GaSnIO6 (P312) by HSE06 hybrid DFT => calculated band gap 1.97 eV
BaPbSe3 (C2/m) by HSE06 hybrid DFT => calculated band gap 1.06 eV
Ge2Si (P3m1) by HSE06 hybrid DFT => calculated band gap 1.09 eV
SiO2 (silicon dioxide) (I-4) by r2SCAN meta-GGA => calculated band gap 6.46 eV; vs experiment: SiO2 (quartz, P3121): band gap 9.0 eV (approximate)
In2AlP3 (P3m1) by HISS => calculated band gap 2.39 eV
LuNiAs (P63/mmc) by OFR2 => calculated band gap 0.00 eV
NaTaN2 (R-3m), at 7.5 GPa by HSE06@PBE => calculated band gap 2.27 eV
La2RhSe (R-3m) by r2SCAN meta-GGA => calculated band gap 0.00 eV
Ag2ZnGeSeS3 (Cm) by B3LYP => calculated band gap 1.70 eV
Hf3S2Se3Te (Cm) by HISS => calculated band gap 0.83 eV
Ba2SrCaSe4 (P2/m), on the lattice of Ba2SrCaTe4 by DD-r2SCANH => calculated band gap 3.84 eV
Ca2ZnAl (Cmcm) by HSE12s => calculated band gap 0.00 eV
RuPt (R-3m) by optB86b-vdW => calculated band gap 0.00 eV
Sr2AlNbO6 (strontium aluminum niobate) (Fm-3m), +1.6% uniaxial strain along [110], other dimensions held by HSE06 hybrid DFT => calculated band gap 4.44 eV
TeS (P1), -3% biaxial strain in the (001) plane, other dimensions held by optPBE-vdW => calculated band gap 0.80 eV
Y6Zn4AlGa (C2/m) by HSE06 hybrid DFT => calculated band gap 0.00 eV